DFT results

the aqueous Si(OSiH<sub>3</sub>)(OH)<sub>2</sub>-OH + H<sub>3</sub>PO<sub>4</sub> reaction (Si–O cleavage, SiO<sub>2</sub> cluster model) (3 additional explicit water molecules, 1 M etchant, associative mechanism) was studied in PBE0-D3(BJ)/SMD//B3LYP-D4 (remark: this method missed its lab check; the change with temperature is unreliable), where its log₁₀(k<sub>TST</sub>/s⁻¹) per bond (80 °C, [etchant] = 1 M) equals 3.2 and its log₁₀(k<sub>TST</sub>/s⁻¹) per bond (160 °C, [etchant] = 1 M) equals 3.0.